Ti3SnSi4S16 [I-4m2, no. 119] was studied in LDA, where its formation energy equals -0.82 eV atom⁻¹.

A nanosheet of SnSb2Se2Te2 [R3m, no. 160] (1 layer) was studied in LDA, where its formation energy equals -0.20 eV atom⁻¹.

Within rSCAN, a sheet of WSSe [R3m] (1 layer) (remark: doubtful: it includes the strain energy of another functional's geometry) is found to have a formation energy of -0.74 eV atom⁻¹.

TiBiRu2O6 [R3, no. 146] was studied in optB88-vdW (remark: doubtful: it includes the strain energy of another functional's geometry), where its formation energy equals -1.65 eV atom⁻¹.

Within r2SCAN+D3(BJ), Pt4S2Se3Te3 [P3m1, no. 156] is found to have a formation energy of -0.40 eV atom⁻¹.

CaZrTe3 [Pnma, no. 62] was studied in r2SCAN (remark: doubtful: it includes the strain energy of another functional's geometry), where its formation energy equals -1.30 eV atom⁻¹.

Within PBEsol, Ta8NbWC10 [P2/m, no. 10] is found to have a formation energy of -0.58 eV atom⁻¹.

Pt3Au [Pm-3m, no. 221] was studied in SevenNet-0 (machine-learned potential), where its formation energy equals 0.06 eV atom⁻¹.